{"formula": "wurtzite BeO", "sg": "P63mc", "case": "+1% uniaxial strain along [1-100]", "xc": "DFT-r2SCAN", "E_strain [meV atom⁻¹]": 0.888, "uniaxial tensile stress (negative in compression) [GPa]": 4.147}
{"formula": "YGa3N4", "sg": "I-42m", "xc": "r²SCAN+D3(BJ)", "computed minimum direct band gap [eV]": 2.456}
{"formula": "WPt2Cu", "sg": "Pmmm", "case": "on the lattice of WRh2Cu", "xc": "DFT-r2SCAN", "average DOS within approximately ±0.2 eV of the Fermi level [states/eV per atom]": 0.715, "Fermi-surface average of v_F [10⁵ m/s]": 4.098, "ħω_p (directional average) [eV]": 5.720, "ρ × λ (directional average) [10⁻¹⁶ Ω m²]": 8.343}
{"formula": "AgHgPSe4", "sg": "Pc", "xc": "DFT-PBEsol", "directionally averaged hole effective mass (harmonic mean) [m0]": 0.834, "shear modulus (VRH average) [GPa]": 16.54, "modulus of elasticity (Hill average) [GPa]": 43.00, "maximum phonon frequency at Γ (simulation cell) [cm⁻¹]": 406.9, "Poisson's ratio from the Hill-averaged bulk and shear moduli": 0.300, "aggregate compressional wave velocity V_P [km s⁻¹]": 2.993}